DFT results

Crystal	Symmetry	Case	Method	Result
Sc5Ge3	P63/mcm	Ag substitutional on Sc (15-fold site), substitution level 1/20	r2SCAN	density of electronic states g(E) within roughly 0.4 eV on either side of the Fermi level 0.582 states/eV per atom
SbSe	Cm	-	r²SCAN+D3(BJ)	density of electronic states g(E) within roughly 0.4 eV on either side of the Fermi level 0.132 states/eV per atom
Pt3Bi2Se2	I213	Br substitutional on Se, substitution level 1/8	r2SCAN	density of electronic states g(E) within roughly 0.4 eV on either side of the Fermi level 0.240 states/eV per atom
La2Ir4InGa3	P-4m2	Ru substitutional on Ir (site 1 of 3), 5% Ru-doped	HSE06	density of electronic states g(E) within roughly 0.4 eV on either side of the Fermi level 0.348 states/eV per atom
NbW4MoC6	P-6m2	neutral Mo antisite on the W site (site 2 of 2), periodic cell with 48 atoms	SG4	density of electronic states g(E) within roughly 0.4 eV on either side of the Fermi level 0.286 states/eV per atom
Ti6GeSi2	P31m	-	HSEsol	density of electronic states g(E) within roughly 0.4 eV on either side of the Fermi level 0.446 states/eV per atom
Ti2V2CrC5	R3m	-	r2SCAN	density of electronic states g(E) within roughly 0.4 eV on either side of the Fermi level 0.387 states/eV per atom; DOS spin polarization near EF 14.90 %; largest on-site spin moment 1.977 μB
Zr3Sn	Pm-3m	-	HSE12	density of electronic states g(E) within roughly 0.4 eV on either side of the Fermi level 0.700 states/eV per atom
Fe3Pt2Ni5	P4/mmm	Co substitutional on Ni (site 2 of 3), 20% Co-doped	SOGGA	density of electronic states g(E) within roughly 0.4 eV on either side of the Fermi level 1.115 states/eV per atom; DOS spin polarization near EF -44.90 %; net spin magnetic moment per cell 12.75 μB; largest on-site spin moment 2.709 μB
In5GaAs2Sb4	Pm	-	r2SCAN	density of electronic states g(E) within roughly 0.4 eV on either side of the Fermi level 0.454 states/eV per atom
CaAu7	Fm-3m	neutral Ca vacancy, periodic cell with 32 atoms	r2SCAN	density of electronic states g(E) within roughly 0.4 eV on either side of the Fermi level 0.335 states/eV per atom
MgZr3Ru2	P4/mmm	-	r²SCAN+rVV10	density of electronic states g(E) within roughly 0.4 eV on either side of the Fermi level 0.486 states/eV per atom